DFT results

tetragonal Fr₂MnCl₄ (francium manganese chloride) in I4/mmm; r2SCAN+U+rVV10; closest Mn–Cl contact distance: 2.52 Å; closest Fr–Cl contact distance: 3.55 Å
rhombohedral Ca₂AtBr₃ in R3̄m; r2SCAN+rVV10; closest Ca–Br contact distance: 2.89 Å; closest Ca–At contact distance: 3.19 Å
triclinic C₁₁H₁₅N₅OS₂ in P1̄; r2SCAN+rVV10; closest C–H contact distance: 1.08 Å; closest C–O contact distance: 1.21 Å; closest C–N contact distance: 1.30 Å; nearest-neighbour spacing d(C–C): 1.49 Å; closest C–S contact distance: 1.73 Å
monoclinic C₆H₈CoO₄ in C2/c; r2SCAN+rVV10; closest H–C contact distance: 1.09 Å; closest C–O contact distance: 1.25 Å; closest Co–O contact distance: 2.02 Å
trigonal Nb₃TiLaBa₄O₁₅ in P3m1; DFT (r2SCAN); closest Nb–O contact distance: 1.86 Å; closest Ti–O contact distance: 1.87 Å; closest La–O contact distance: 2.45 Å; closest Ba–O contact distance: 2.71 Å
La3SeS2 in P-3m1; r2SCAN+rVV10; closest La–S contact distance: 2.92 Å; closest La–Se contact distance: 3.04 Å
tetragonal Co-Pd-Pt compound Co₄PdPt₅ in P4/mmm; DFT (r2SCAN); closest Co–Pt contact distance: 2.61 Å; nearest-neighbour spacing d(Pd–Pd): 2.69 Å
trigonal Cs₂NaNiCl₆ (cesium sodium nickel chloride) in P3̄m1; r2SCAN+U+rVV10; closest Ni–Cl contact distance: 2.36 Å; closest Na–Cl contact distance: 2.67 Å; closest Cs–Cl contact distance: 3.53 Å
rhombohedral Ti₂AgN (titanium silver nitride) in R3̄m; DFT (r2SCAN); closest Ti–N contact distance: 2.07 Å; closest Ti–Ag contact distance: 2.91 Å
rhombohedral Sr₄N₂Cl in R3̄m; r2SCAN+rVV10; closest Sr–N contact distance: 2.59 Å; closest Sr–Cl contact distance: 3.10 Å
tetragonal PuLiOTe in P4/nmm; DFT (r2SCAN); closest Pu–O contact distance: 2.36 Å; closest Li–Te contact distance: 2.73 Å
triclinic Ca₃Ge₃V₂O₁₂ in P1̄; r2SCAN+U; closest Ge–O contact distance: 1.76 Å; closest V–O contact distance: 2.00 Å; closest Ca–O contact distance: 2.37 Å